Computed values

R-niobium pentoxide by r2SCAN meta-GGA => total magnetic moment per atom 0.00 μB per atom
orthorhombic La2SbTe2 [Ibam] by r2SCAN+rVV10 => total magnetic moment per atom 0.00 μB per atom
TiNbCrMnNi [P1] by r2SCAN meta-GGA => total magnetic moment per atom 0.29 μB per atom
Ag2IrGa [P21/m] by r2SCAN meta-GGA => total magnetic moment per atom 0.00 μB per atom
tetragonal SrAu2S2 [I4_1/amd] by r2SCAN meta-GGA => total magnetic moment per atom 0.00 μB per atom
orthorhombic Sr3Ta3Ni4 [Cmcm] by r2SCAN meta-GGA (remark: the magnetic order is undecided) => total magnetic moment per atom 0.01 μB per atom
trigonal Pd2In3 [P-3m1] by r2SCAN meta-GGA => total magnetic moment per atom 0.00 μB per atom
monoclinic ScZr3Fe2Ru2Sn4 [Pm] by r2SCAN meta-GGA => total magnetic moment per atom 0.00 μB per atom